First-principles data

Compound, Space group, System, Method, Remark, Result
clean CoSi₂(111) (Si-Co-Si trilayer at the surface) after uptake of 0.9 Cl/nm², -, "removal of one surface atom as Co(g), 1.10 nm² supercell", rev-vdW-DF2//r²SCAN+rVV10, not checked against measurements; an upper bound, "energy required for removal at the least strongly held site found, any ligands being taken from the surface 6.36 eV"
HfZrO₄, "Pc, monoclinic", "W–vacancy defect pair (W_Hf–V_O), polar orthorhombic phase, Hf and Zr in alternate (001) planes, charge +1, spin 1/2, on the O site with 2 Hf and 2 Zr at a mean 2.19 Å, about C1 symmetry, nucleus: Hf with 7 O at 2.04 to 2.24 Å, 3.5 Å from the atom with the most spin", HSE06, -, N↑ − N↓ in the atom's Voronoi cell 0.003 electrons; integrated d spin density inside the atomic PAW sphere 0.002 electrons
monolayer H-WTe2 on a polar monolayer of α-In2Se3-type Ga2S3, -, "1×1 on 1×1 cells, the polar layer strained to fit, as the polar layer's dipole switches from away from H-WTe2 to toward it", optB86b-vdW, "not checked against measurements; rough, as the gap is nearly or fully closed", "electrostatic potential step change, top minus bottom vacuum 2.684 V; change in the valence band offset (H-WTe2's edge minus the polar layer's) -1.235 eV; change in the conduction band offset (H-WTe2's edge minus the polar layer's) -1.135 eV; change in the mean electrostatic potential at H-WTe2's atoms relative to the polar layer's 1.216 V"
C, Fd-3m, "interstitial Fe, charge +2, no free-carrier scattering, 1e20 defects/cm³", r²SCAN + T-matrix and Boltzmann transport, this method missed its lab check on dopants that give free carriers, phonon thermal conductivity k_ph at room temperature for a Casimir length of 20 nm 53.3 W/mK; phonon thermal conductivity k_ph at room temperature for a Casimir length of 100 nm 113 W/mK; phonon thermal conductivity k_ph at room temperature for a Casimir length of 1000 nm 169 W/mK
CuAl, "C2/m, monoclinic", "F at a vacancy of Cu near Cu on Al's site, in place of one Al atom on the 2d site, with β = 125°", LAK + defect scattering theory, not checked against measurements; another form has nearly the same energy, orientationally averaged specific residual resistivity (dilute limit) 20.7 μΩ cm per at.%
Si, -, "Ga–Se defect pair (Ga_Si–Se_Si), charge 0, spin 1/2, about C3v symmetry, nucleus: Si with 4 Si at 2.36 Å, 5.83 Å from the atom with the most spin, mean of 6 alike", HSE06, probably depends on the cell's size; the isotropic part lacks core polarization, ²⁹Si A-tensor principal component of least magnitude -18.6 MHz; ²⁹Si principal hyperfine coupling constant (intermediate in magnitude) -18.8 MHz; largest-magnitude principal value of the ²⁹Si hyperfine tensor -20.2 MHz
"initially bare W(110), then modified (added H: 21.2 per nm²)", -, "recoil ejection of WH from the surface, kick along the outward normal to the group WH as a whole with ligands that it shared with its neighbours, which has 10 W-W, 3 W-H and 1 H-W bonds to the surface and whose W lies 1.21 Å below the highest atom, 0.85 nm² cell at 0 K, one trajectory after a recoil of 10.95 eV, the departing fragment being the kicked atoms with any ligands that hung on them, less any that have broken away", r²SCAN molecular dynamics, -, local magnetic moment of the ejected fragment (atomic spheres) at 16.19 fs 0.00 μB; local magnetic moment of the ejected fragment (atomic spheres) at 33.79 fs 1.34 μB; local magnetic moment of the ejected fragment (atomic spheres) at 51.39 fs 2.57 μB; local magnetic moment of the ejected fragment (atomic spheres) at 73.39 fs 3.03 μB; local magnetic moment of the ejected fragment (atomic spheres) at 97.59 fs 3.05 μB; local magnetic moment of the ejected fragment (atomic spheres) at 134.99 fs 2.47 μB
nitrided SiO2 on the polar faces of 4H-SiC, -, "O vacancy (charge 0; 1.5 Å into the amorphous SiO2 from the interface at the C face (000-1) of 4H-SiC; nearest its centre are Si at 1.4 Å, Si at 1.5 Å and O at 2.4 Å) in a stack", PBEsol on HSE06 geometries, atoms' shifts narrowly missed their lab check; one small model of the interface, "initial-state Si 2p binding energy shift due to the defect, for a single atom 3.9 Å from the defect centre 0.05 eV; initial-state Si 2p binding energy shift due to the defect, for a single atom 4.0 Å from the defect centre 0.05 eV; initial-state N 1s binding energy shift due to the defect, for a single atom 4.0 Å from the defect centre 0.00 eV"
BH₃* → BH₂* + H* on acac-precovered Ir(111) (1.9 acac/nm²), -, "1.61 nm² cell, acac: acetylacetonate", RPBE//rev-vdW-DF2, the saddle is mainly another motion than the bond's breaking; the clean surface's cell may differ in width; the clean surface's value is doubtful; further bonds break past the saddle; the top lies below the separated reactants or products, ΔE_TS relative to the clean surface (gas-phase reference for both) 0.11 eV
gaseous SrCp2, -, name: bis(cyclopentadienyl)strontium, binary-encounter-Bethe (BEB) theory on G0W0 levels//ωB97X-D3(BJ), not checked against measurements, total cross section for ionization by electron impact at 10 eV 1.54 Å²; total cross section for ionization by electron impact at 12 eV 3.26 Å²; total cross section for ionization by electron impact at 15 eV 6.86 Å²; total cross section for ionization by electron impact at 20 eV 13.0 Å²; total cross section for ionization by electron impact at 30 eV 21.4 Å²; total cross section for ionization by electron impact at 50 eV 27.6 Å²
NbSi₂, "P6₂22, hexagonal", Pd substitutional on Nb, RPBE on r²SCAN geometries, not checked against measurements, "defect formation energy of dissolved Pd, chemical potentials fixed by bulk Pd and bulk Nb 1.83 eV"
zinc-blende ZnS, F-43m, "Al on Zn's site next to Na on Zn's site, charge 0, Cs symmetry, local vibrational mode: the highest of 5 found about its light atoms, mainly a stretch of S-Al", HSE06 at r²SCAN's lattice, "the defect has a further local mode, which wasn't calculated", "harmonic vibrational frequency (64-site supercell, single k-point) 477 cm^-1"
nitrided SiO2 on Si(001), -, O atom (bonded to 2 Si at 1.55 to 1.70 Å with an angle of 166°; 1.6 Å from the defect's centre; 5.4 Å into the amorphous SiO2 from the other interface) at a Si dangling bond (backed by three O) (charge +1; 5.6 Å into the amorphous SiO2 from the interface) in a stack, HSE06, one small model of the interface, q_IAO(O) in the ground state -0.86 e
In-Zn-O in the amorphous phase (In:Zn at. ratio 1:3), -, "Zn atom (bonded to 5 O; to 4 O without the defect; 3.35 Å from the defect) at interstitial H (charge -1; as H on metal; nearest metals Zn at 1.6 Å, Zn at 1.9 Å, In at 2.2 Å, Zn at 3.0 Å and Zn at 3.1 Å)", HSE06 on r²SCAN geometries, "such values missed their lab check; a learned potential made the glass; usually not the lowest form at this charge; the sign means little, as η is near 1", QCC C_Q for Zn-67 -10.5 MHz
amorphous HfO₂ with a surface OH density of 6.7 nm⁻², -, "reaction O-Zr(C5H5)(NMe2)2* + H2O → O-Zr(C5H5)(NMe2)(OH)* + HNMe2 (co-reactant's ligand exchange; following O-H* + ZrCp(NMe2)3 → O-Zr(C5H5)(NMe2)2* + HNMe2; the grafted Zr is bonded to one O and one OH of the surface), cell area 1.19 nm²", r²SCAN+rVV10, one patch of a glass that a learned potential made, "change in zero-point energy from the adsorbed initial state to the transition state -0.05 eV; zero-point energy of the transition state relative to that of the isolated reactants 0.04 eV; ΔZPE_ads (pre-reaction state) 0.10 eV; zero-point vibrational energy (ZPVE) correction to the energy of reaction, from separated reactants to separated products 0.09 eV"
h-BN, P63/mmc, "B on N's site next to Be on B's site, at the measured lattice, charge +3", r²SCAN, "such values missed their lab check, which had only other elements", "initial-state B 1s BE shift vs. pristine bulk (one atom, 1.2 Å from defect center) 5.43 eV; B 1s binding-energy shift from the defect-free crystal in the initial-state approximation (average of 2 atoms 2.2 Å from the defect center) 3.37 eV; B 1s binding-energy shift from the defect-free crystal in the initial-state approximation (average of 2 atoms 2.9 Å from the defect center) 2.95 eV; initial-state B 1s BE shift vs. pristine bulk (one atom, 3.1 Å from defect center) 3.14 eV; B 1s binding-energy shift from the defect-free crystal in the initial-state approximation (average of 2 atoms 3.5 Å from the defect center) 3.04 eV"
reaction [Sr(C₆H₄O₂)(H₂O)₆](aq) ⇌ [Sr(C₆H₄O₂)(OH)(H₂O)₅]⁻(aq) + H⁺(aq), -, "ligand, in any protonation state: catecholate", PBE0-D3(BJ)/SMD//B3LYP-D4 with 12 explicit outer waters, the same calculation in ωB97M-V/SMD missed its lab check; the method's mean absolute error on like measurements is 2.2 log units; a species often fell apart among outer waters, acid dissociation exponent at 25 °C 13.2
InAl₃P₄, "P4̄3m, cubic", "Ir substitutional on Al, alloy with an ordered atomic arrangement", HSE06, -, no-phonon line energy for electron trapping by the defect in charge state +1 1.59 eV; lattice relaxation energy for electron capture by the +1 charge state 0.16 eV; average phonon energy ⟨ħω⟩ for electron trapping at a defect of charge +1 36 meV; lower-bound estimate of the Huang–Rhys parameter S for electron trapping in charge state +1 4.4; classical barrier for electron capture by multiphonon emission at a center of charge +1 3.25 eV; luminescence peak if a centre of charge +1 captures an electron radiatively 1.43 eV
bare (0001) face of alpha-phase Al₂O₃, -, "reaction Al* + 3 HCl(g) + 2 PEt3(g) → Al vacancy holding 3 H + AlCl3(PEt3)2(g) at a top Al atom (originally bonded to 3 O), 1.37 nm² supercell", r²SCAN+rVV10, not checked against measurements, "overall reaction energy, normalized per atom removed -3.90 eV"
breakup of surface-bound CH₃OH into adsorbed CH₃ and OH fragments on the (110) face of molybdenum already carrying 12.5 CO per square nanometer, -, supercell area of 1.12 nm², RPBE//rev-vdW-DF2, "the reactant is unbound in this method, so this means little", forward activation barrier from the adsorbed reactant 1.55 eV
a-Al₂O₃/a-In₃GaZn₂O₈ stack, -, "O vacancy (charge 0; 0.4 Å into the amorphous Al2O3 from the interface; nearest its centre are Zn at 1.7 Å, Al at 1.8 Å and Zn at 1.8 Å) in a stack", PBEsol on HSE06 geometries, atoms' shifts narrowly missed their lab check; one small model of the interface, "initial-state Zn 2p binding energy shift due to the defect, for a single atom 1.7 Å from the defect centre 0.85 eV; initial-state Al 2p binding energy shift due to the defect, for a single atom 1.8 Å from the defect centre 0.55 eV; initial-state Zn 2p binding energy shift due to the defect, for a single atom 1.8 Å from the defect centre 0.68 eV; initial-state Al 2p binding energy shift due to the defect, for a single atom 2.3 Å from the defect centre 0.14 eV; initial-state O 1s binding energy shift due to the defect, for a single atom 2.4 Å from the defect centre 0.02 eV; initial-state O 1s binding energy shift due to the defect, for a single atom 2.7 Å from the defect centre 0.31 eV"
an N vacancy with added H near the interface of Si3N4 on the polar faces of Al0.25Ga0.75N, -, "1.4 Å into the amorphous Si3N4 from interface 2, the N face, (000-1), of Al0.25Ga0.75N against Si3N4", HISS, one site in one model; the passivant doesn't stay bonded at the defect; its depth differs with its charge; not checked against measurements, "reaction energy ΔE of passivation by atom exchange with H₂ molecules, for a Fermi level in the middle of the Al₀.₂₅Ga₀.₇₅N band gap (ΔE < 0 if exothermic) -1.96 eV"
V_O near the interface of amorphous HfO₂ deposited on monolayer WSe₂, -, "within a-HfO₂, 2.0 Å beyond interface 1, first shell of 3 Hf", HSE06+D3(BJ), one site in one model; one charge is only metastable; the defect moves or rebonds away from this site; includes a wider rearrangement of the stack; a lower structure may be missing; this method missed its lab check, defect level (+2/0) above E_V of a-HfO₂ 4.20 eV; depth of the (+2/0) defect level below the conduction band edge of amorphous HfO₂ 1.36 eV
ligand redistribution WH₃Br₂(g) + SiH₄(g) → WH₄Br(g) + SiH₃Br(g), -, -, CCSD(T)//ωB97X-D3(BJ), not checked against measurements; strong spin-orbit coupling is left out, Δ_rH(298 K) 81.0 kJ mol⁻¹